DFT results

formula; space group; case; functional; remark; result
amorphous In-Ga-Zn oxide (In:Ga:Zn = 2:1:2); -; "Zn atom (with a share of the trapped electrons; neighbours O at 1.95, 2.00 and 2.24 Å; nearest metal In at 2.56 Å; 4.37 Å from the defect) at interstitial H (charge -1; as a hydroxyl; nearest metals Zn at 2.4 Å, Zn at 2.5 Å, In at 2.7 Å, In at 2.9 Å and In at 3.0 Å)"; LAK ΔSCF on r2SCAN geometries; "not checked against measurements; a learned potential made the glass; it may ionize in a larger cell; metals trap two of the electrons, and in HSE06 such forms are almost never as stable as charge +1; includes a lasting rearrangement of the glass; without the cell's charged background, about 0.2 eV higher per unit of positive charge"; XPS chemical shift ΔE_b of the Zn 2p level relative to its mean in the defect-free film -0.12 eV
a-GaZnO (Ga:Zn = 1:5); -; "Zn atom (neighbours O at 1.90, 1.97 and 2.06 Å; H at 1.63 Å; nearest metal Zn at 2.83 Å; 1.63 Å from the defect) at an O vacancy holding one H (charge +1; as H on metal; the missing O was bonded to 1 Ga and 2 Zn; nearest metals Zn at 1.7 Å, Zn at 1.9 Å, Ga at 2.4 Å, Zn at 2.8 Å and Zn at 2.8 Å)"; HSE06 ΔSCF on r2SCAN geometries; "not checked against measurements; a learned potential made the glass; without the cell's charged background, about 0.2 eV higher per unit of positive charge"; XPS chemical shift ΔE_b of the Zn 2p level relative to its mean in the defect-free film 0.48 eV
InGaZnO4 in the amorphous state; -; "Zn atom (with a share of the trapped electrons; neighbours O at 1.98, 2.01 and 2.10 Å; nearest metal Ga at 2.50 Å; 1.64 Å from the defect) at an O vacancy with one H 2.2 Å away (charge -1; as H on metal; the missing O was bonded to 1 Ga and 2 Zn; the metals nearest to the vacant site are Zn at 1.6 Å, Ga at 1.7 Å, Zn at 1.7 Å, Zn at 2.7 Å and Zn at 3.3 Å)"; r2SCAN ΔSCF; "not checked against measurements; a learned potential made the glass; it may ionize in a larger cell; metals trap two of the electrons, and in HSE06 such forms are almost never as stable as charge +1; without the cell's charged background, about 0.2 eV higher per unit of positive charge"; XPS chemical shift ΔE_b of the Zn 2p level relative to its mean in the defect-free film 0.09 eV
amorphous In-Zn oxide (In:Zn = 2:1); -; "Zn atom (neighbours O at 1.93, 1.99 and 2.04 Å; H at 1.62 Å; nearest metal Zn at 2.81 Å; 1.62 Å from the defect) at an O vacancy holding one H (charge +1; as H on metal; the missing O was bonded to 2 In and 2 Zn; nearest metals Zn at 1.8 Å, Zn at 2.0 Å, In at 2.1 Å, In at 3.0 Å and In at 3.7 Å)"; LAK ΔSCF on r2SCAN geometries; "not checked against measurements; a learned potential made the glass; includes a lasting rearrangement of the glass; without the cell's charged background, about 0.2 eV higher per unit of positive charge"; XPS chemical shift ΔE_b of the Zn 2p level relative to its mean in the defect-free film 0.44 eV
amorphous Ga-Zn oxide (Ga:Zn = 1:2); -; "Zn atom (neighbours O at 1.94, 2.03, 2.04 and 2.47 Å; H at 1.60 Å; nearest metal Zn at 2.92 Å; 1.6 Å from the defect) at interstitial H (charge -1; as H on metal; nearest metals Zn at 1.6 Å, Zn at 2.0 Å, Zn at 2.4 Å, Ga at 2.5 Å and Ga at 2.9 Å)"; r2SCAN ΔSCF; "not checked against measurements; a learned potential made the glass; usually not the lowest form at this charge; includes a lasting rearrangement of the glass; without the cell's charged background, about 0.2 eV higher per unit of positive charge"; XPS chemical shift ΔE_b of the Zn 2p level relative to its mean in the defect-free film -0.12 eV
a-GaZnO (Ga:Zn = 1:1); -; "Zn atom (neighbours O at 1.92, 2.00 and 2.06 Å; H at 1.59 Å; nearest metal Ga at 2.83 Å; 1.59 Å from the defect) at an O vacancy holding two H (charge 0; as two H on metals; the missing O was bonded to 2 Ga and 1 Zn; nearest metals Ga at 1.8 Å, Ga at 1.9 Å, Zn at 2.4 Å, Zn at 2.6 Å and Ga at 3.4 Å)"; HSE06 ΔSCF on r2SCAN geometries; "not checked against measurements; a learned potential made the glass; includes a lasting rearrangement of the glass"; XPS chemical shift ΔE_b of the Zn 2p level relative to its mean in the defect-free film 0.46 eV
a-HfO2/a-In3GaZn2O8 stack; -; "Zn atom (bonded to 4 O at 1.89 to 1.99 Å; 2.2 Å from the defect's centre; 5.0 Å into the amorphous In3GaZn2O8 from the interface) at interstitial H (charge +1; 3.2 Å into the amorphous In3GaZn2O8 from the interface) in a stack"; HSE06 ΔSCF; "atoms' shifts narrowly missed their lab check; one small model of the interface"; Zn 2p binding energy shift with respect to the same atom without the defect 0.54 eV
zinc-blende ZnS; No. 216; Vac_S–H_i center, charge +1, atom: Zn with 3 S at 2.25 Å, 2.9 Å from the defect; r2SCAN ΔSCF; such values missed their lab check, which had only other elements; "Zn 2p core-level shift relative to the perfect crystal 1.03 eV; initial-state contribution to the Zn 2p core-level shift relative to the perfect crystal 1.01 eV; final-state contribution to the Zn 2p core-level shift relative to the perfect crystal 0.02 eV"
amorphous In-Ga-Zn oxide (In:Ga:Zn = 2:1:3); -; "Zn atom (with a share of the trapped electrons; neighbours O at 1.89, 1.94 and 2.10 Å; nearest metal Zn at 2.44 Å; 2.51 Å from the defect) at interstitial H (charge -1; as a hydroxyl; nearest metals Zn at 2.5 Å, Ga at 2.7 Å, Zn at 2.7 Å, In at 2.9 Å and In at 2.9 Å)"; HSE06 ΔSCF on r2SCAN geometries; "not checked against measurements; a learned potential made the glass; it may ionize in a larger cell; metals trap two of the electrons, and in HSE06 such forms are almost never as stable as charge +1; includes a lasting rearrangement of the glass; without the cell's charged background, about 0.2 eV higher per unit of positive charge"; XPS chemical shift ΔE_b of the Zn 2p level relative to its mean in the defect-free film -0.16 eV
a-HfO2/a-InGaZn4O7 stack; -; "Zn atom (bonded to 4 O at 1.91 to 2.07 Å; 2.3 Å from the defect's centre; 1.5 Å into the amorphous HfO2 from the interface) at an O vacancy (charge +2; 3.1 Å into the amorphous HfO2 from the interface) in a stack"; HSE06 ΔSCF; "atoms' shifts narrowly missed their lab check; one small model of the interface; includes a wider rearrangement of the stack; includes this model's interface dipole"; Zn 2p chemical shift from the average binding energy in the bulk-like region of the amorphous InGaZn4O7 in the absence of the defect 0.26 eV
amorphous InGaZnO_x (In/Ga/Zn molar ratio 1/1/4); -; "Zn atom (neighbours O at 1.84, 1.91 and 1.92 Å; nearest metal Zn at 2.98 Å; 2.73 Å from the defect) at interstitial H (charge +1; as a hydroxyl; nearest metals Zn at 2.4 Å, In at 2.5 Å, Zn at 2.5 Å, In at 2.6 Å and Zn at 2.7 Å)"; LAK ΔSCF on r2SCAN geometries; "not checked against measurements; a learned potential made the glass; includes a lasting rearrangement of the glass; without the cell's charged background, about 0.2 eV higher per unit of positive charge"; XPS chemical shift ΔE_b of the Zn 2p level relative to its mean in the defect-free film 0.37 eV
amorphous InGaZnO_x (In/Ga/Zn molar ratio 5/1/3); -; "Zn atom (neighbours O at 2.01, 2.03, 2.05, 2.08, 2.39 and 2.40 Å; nearest metal In at 3.11 Å; 3.78 Å from the defect) at an O vacancy (charge +2; the missing O was bonded to 2 In and 2 Zn; nearest metals Zn at 1.8 Å, Zn at 2.0 Å, In at 2.4 Å, In at 2.4 Å and Ga at 3.1 Å)"; HSE06 ΔSCF on r2SCAN geometries; "not checked against measurements; a learned potential made the glass; includes a lasting rearrangement of the glass; without the cell's charged background, about 0.2 eV higher per unit of positive charge"; XPS chemical shift ΔE_b of the Zn 2p level relative to its mean in the defect-free film -0.10 eV
amorphous In-Ga-Zn oxide (In:Ga:Zn = 1:3:6); -; "Zn atom (with a share of the trapped electrons; neighbours O at 2.01, 2.04 and 2.08 Å; nearest metal Zn at 2.66 Å; 1.73 Å from the defect) at an O vacancy (charge 0; the missing O was bonded to 1 Ga and 3 Zn; nearest metals Zn at 1.7 Å, Zn at 1.7 Å, Zn at 1.9 Å, Ga at 2.1 Å and Ga at 3.3 Å)"; r2SCAN ΔSCF; "not checked against measurements; a learned potential made the glass"; XPS chemical shift ΔE_b of the Zn 2p level relative to its mean in the defect-free film -0.04 eV
amorphous SiO2 on amorphous InGaZnO4; -; "Zn atom (bonded to 4 O at 1.88 to 2.08 Å; 2.0 Å from the defect's centre; 1.1 Å into the amorphous InGaZnO4 from the interface) at an O vacancy (charge +2; 2.2 Å into the amorphous InGaZnO4 from the interface) in a stack"; PBEsol ΔSCF on HSE06 geometries; "atoms' shifts narrowly missed their lab check; one small model of the interface; includes a wider rearrangement of the stack; an unsure alignment; the defect has rebonded away from its first site"; "Zn 2p chemical shift from the average binding energy in the bulk-like region of the amorphous InGaZnO4 in the absence of the defect -0.04 eV; zinc 2p chemical shift excluding final-state screening, referred to the average photoemission line inside the amorphous InGaZnO4 film without the defect -0.16 eV; core-hole relaxation contribution to the Zn 2p chemical shift vs. the defect-free a-InGaZnO4 interior average 0.12 eV"